DFT results

formula	symmetry	case	method	remark	result
MgCu2HfTe4 (magnesium copper hafnium telluride)	I-42m, #121	-	GGA-PBEsol	-	hole mass (harmonic mean over directions) 0.851 m_e
WTiSi2 (tungsten titanium silicide)	Imm2, #44	-	HSE	-	theoretical band gap 0.00 eV
ordered Cs0.5Rb1.5Se	P-4m2, #115	-	GGA-PBEsol	-	bulk modulus 15 GPa
intermetallic Nb4Pt	Fmmm, #69	-	LDA	-	density of states within about 0.4 eV of the Fermi level 1.015 states/eV per atom
ordered Mg0.25Zn0.75O	P-43m, #215	-	GGA-PBEsol	without LO-TO splitting	top optical phonon 532 cm-1
intermetallic Ir4Sn3Pb5	P-43m, #215	-	revTPSS	-	energy of formation 0.01 eV/atom
FrK2TaO4 (francium potassium tantalum oxide)	I-42m, #121	-	GGA-PBEsol	-	elastic Debye temperature 170.9 K
HfThCl8 (hafnium thorium chloride)	I-4m2, #119	+0.5% biaxial strain in the (110) plane	r²SCAN	-	lowest optical phonon at the zone centre (negative if imaginary) 34.38 cm⁻¹; mean electronic relative permittivity 3.809; long-wavelength refractive index (mean over directions) 1.952